Si-terminated PtSi(011) slab with one Sn atom substituted for Si in its uppermost atomic plane, b < a < c setting by RPBE on rescaled rev-vdW-DF2 geometries (remark: the same calculation in rev-vdW-DF2 missed its lab check on pure metals) => E_sub (Sn replacing Si, solid α-Sn and solid Si references) -0.53 eV, energy of the impurity at this site relative to the same kind of site 5.1 Å deep (negative means more stable here) -1.52 eV
S substituting for one Si atom at a depth of 4.5 Å in Si-terminated CoSi₂(111) by RPBE on rescaled rev-vdW-DF2 geometries (remark: the same calculation in rev-vdW-DF2 missed its lab check on pure metals; the thin clean slab is slightly more stable with its upper planes slid) => S-for-Si substitutional energy with μ(S) = E(H₂S, gas) − E(H₂, gas) and μ(Si) = E(solid Si) per atom 1.42 eV, energy of the impurity at this site relative to the same kind of site 6.1 Å deep (negative means more stable here) 0.01 eV
one C atom filling a single Ta vacancy 4.2 Å beneath the Si-terminated (10-12) facet of TaSi₂, C does not stay on-site when relaxed by RPBE on rescaled rev-vdW-DF2 geometries (remark: the same calculation in rev-vdW-DF2 missed its lab check on pure metals; a host atom moved far off its site; metastable, as the impurity lies lower away from the site) => formation energy of substitutional C at the Ta site with respect to CH₄(g) − 2 H₂(g) and Ta(s) 6.72 eV
C in place of one Ti atom 4.5 Å below the Si-terminated C49-TiSi2(021) surface, axes a < c < b, C relaxes off the site by rev-vdW-DF2 (remark: this method missed its lab check on pure metals; the real surface would probably be partly covered by its own adatoms) => formation energy of substitutional C at the Ti site with respect to CH₄(g) − 2 H₂(g) and Ti(s) 5.51 eV
B substituting for one Al atom at a depth of 2.7 Å in Al-terminated γ-TiAl(110), indexed on the four-atom unit cell by rev-vdW-DF2 (remark: this method missed its lab check on pure metals) => formation energy of substitutional B at the Al site relative to BH₃(g) − 3/2 H₂(g) and Al(s) 0.57 eV, energy of the impurity at this site relative to the same kind of site 5.5 Å deep (negative means more stable here) 0.10 eV
Ge-doped Pd(100) (one substitutional dopant, site 1.9 Å below the surface) by r²SCAN+rVV10 on rescaled rev-vdW-DF2 geometries (remark: the same calculation in rev-vdW-DF2 missed its lab check on pure metals) => E_f(Ge_Pd) with respect to solid Ge and Pd -1.84 eV, energy of the impurity at this site relative to the same kind of site 3.9 Å deep (negative means more stable here) -0.04 eV
Al-terminated NiAl(100) slab with one Si atom substituted for Al in its uppermost atomic plane by r²SCAN+rVV10 on rescaled rev-vdW-DF2 geometries (remark: the same calculation in rev-vdW-DF2 missed its lab check on pure metals; the clean slab may be magnetic) => E_f(Si_Al) with respect to solid Si and Al 0.36 eV
Cu_Ru in the outermost atomic layer of Ru(10-10) by r²SCAN+rVV10 on rescaled rev-vdW-DF2 geometries (remark: the same calculation in rev-vdW-DF2 missed its lab check on pure metals) => E_f(Cu_Ru) with respect to solid Cu and Ru -0.22 eV, energy of the impurity at this site relative to the same kind of site 4.6 Å deep (negative means more stable here) -1.07 eV
Al-terminated Al₃Ta(110) slab with one C atom substituted for Al in its uppermost atomic plane, C does not stay on-site when relaxed by BEEF-vdW on rescaled rev-vdW-DF2 geometries (remark: the same calculation in rev-vdW-DF2 missed its lab check on pure metals) => formation energy of substitutional C at the Al site with respect to CH₄(g) − 2 H₂(g) and Al(s) 3.55 eV, energy of the impurity at this site relative to the same kind of site 5.3 Å deep (negative means more stable here) -0.51 eV
one C atom filling a single Ti vacancy 1.3 Å beneath the Al-terminated (110) facet of Al₃Ti, C does not stay on-site when relaxed by BEEF-vdW on rescaled rev-vdW-DF2 geometries (remark: the same calculation in rev-vdW-DF2 missed its lab check on pure metals; metastable, as a structure with a displaced host atom lies lower) => formation energy of substitutional C at the Ti site with respect to CH₄(g) − 2 H₂(g) and Ti(s) 4.40 eV, energy of the impurity at this site relative to the same kind of site 4.0 Å deep (negative means more stable here) -0.04 eV
Al/Sc-terminated Al₃Sc(111) with one outermost Al atom replaced by S by r²SCAN+rVV10 on rescaled rev-vdW-DF2 geometries (remark: the same calculation in rev-vdW-DF2 missed its lab check on pure metals; metastable, as the impurity lies lower away from the site) => S-for-Al substitutional energy with μ(S) = E(H₂S, gas) − E(H₂, gas) and μ(Al) = E(solid Al) per atom -1.10 eV, energy of the impurity at this site relative to the same kind of site 4.9 Å deep (negative means more stable here) -1.41 eV
Mo in place of one Si atom 2.7 Å below the Si-terminated hexagonal MoSi2(10-11) surface by r²SCAN+rVV10 on rescaled rev-vdW-DF2 geometries (remark: the same calculation in rev-vdW-DF2 missed its lab check on pure metals) => E_f(Mo_Si) with respect to solid Mo and Si 1.86 eV, energy of the impurity at this site relative to the same kind of site 4.5 Å deep (negative means more stable here) -0.57 eV
In_Ru in RuSi(110) (CsCl type, Ru/Si termination, depth 2.2 Å) by r²SCAN+rVV10 on rescaled rev-vdW-DF2 geometries (remark: the same calculation in rev-vdW-DF2 missed its lab check on pure metals) => formation energy of substitutional In at the Ru site relative to InH₃(g) − 3/2 H₂(g) and Ru(s) 1.69 eV, energy of the impurity at this site relative to the same kind of site 4.2 Å deep (negative means more stable here) -1.07 eV
Pt in place of one Rh atom 5.2 Å below the Rh(110) surface by BEEF-vdW on rescaled rev-vdW-DF2 geometries (remark: the same calculation in rev-vdW-DF2 missed its lab check on pure metals) => E_f(Pt_Rh) with respect to solid Pt and Rh -0.03 eV
Si-doped Mo(100) (one substitutional dopant, site 4.6 Å below the surface) by RPBE on rescaled rev-vdW-DF2 geometries (remark: the same calculation in rev-vdW-DF2 missed its lab check on pure metals) => E_f(Si_Mo) with respect to solid Si and Mo -0.07 eV
Ti in place of one Si atom 4.4 Å below the Si-terminated tetragonal WSi2(112) surface by BEEF-vdW on rescaled rev-vdW-DF2 geometries (remark: the same calculation in rev-vdW-DF2 missed its lab check on pure metals) => E_f(Ti_Si) with respect to solid Ti and Si 0.63 eV
In-doped Cu(110) (one substitutional dopant, site 2.5 Å below the surface) by rev-vdW-DF2 (remark: this method missed its lab check on pure metals) => formation energy of substitutional In at the Cu site relative to InH₃(g) − 3/2 H₂(g) and Cu(s) -1.69 eV, energy of the impurity at this site relative to the same kind of site 3.7 Å deep (negative means more stable here) 0.02 eV
Mg-doped Ir(111) (one substitutional dopant, site 4.4 Å below the surface) by r²SCAN+rVV10 on rescaled rev-vdW-DF2 geometries (remark: the same calculation in rev-vdW-DF2 missed its lab check on pure metals) => E_f(Mg_Ir) with respect to solid Mg and Ir -0.59 eV
C in place of one Si atom 0.7 Å below the Si/Ti-terminated TiSi(210) surface, axes b < c < a by RPBE on rescaled rev-vdW-DF2 geometries (remark: the same calculation in rev-vdW-DF2 missed its lab check on pure metals) => formation energy of substitutional C at the Si site with respect to CH₄(g) − 2 H₂(g) and Si(s) 3.57 eV, energy of the impurity at this site relative to the same kind of site 5.0 Å deep (negative means more stable here) 0.23 eV
Sn in place of one Co atom in the top plane of the ferromagnetic Co(0001) surface by rev-vdW-DF2 (remark: this method missed its lab check on pure metals) => substitution energy (Sn taken from solid α-Sn, Co returned to ferromagnetic solid Co) -1.29 eV, energy of the impurity at this site relative to the same kind of site 4.0 Å deep (negative means more stable here) -2.09 eV
one Sb atom filling a single Ni vacancy 3.8 Å beneath the Si-terminated (111) facet of NiSi₂ by BEEF-vdW on rescaled rev-vdW-DF2 geometries (remark: the same calculation in rev-vdW-DF2 missed its lab check on pure metals; metastable, as a structure with a displaced host atom lies lower) => ΔE for host + SbH₃(g) → host with Sb replacing one Ni + 3/2 H₂(g) + Ni(s, ferromagnetic) 3.81 eV
single Cu-for-Si substitution 5.0 Å under the mixed Ni–Si termination of NiSi(010), b < a < c setting by rev-vdW-DF2 (remark: this method missed its lab check on pure metals) => E_f(Cu_Si) with respect to solid Cu and Si 1.25 eV
Pt substituting for one Si atom at a depth of 3.2 Å in Si-terminated Mo₃Si(110) by rev-vdW-DF2 (remark: this method missed its lab check on pure metals) => E_f(Pt_Si) with respect to solid Pt and Si 0.71 eV
Hf_Co defect 0.1 Å beneath the Co/Si-terminated (100) surface of CoSi by RPBE on rescaled rev-vdW-DF2 geometries (remark: the same calculation in rev-vdW-DF2 missed its lab check on pure metals; the clean slab may be magnetic) => Hf-for-Co substitutional energy E_subst (reference states: pure solid Hf, pure ferromagnetic solid Co) 0.70 eV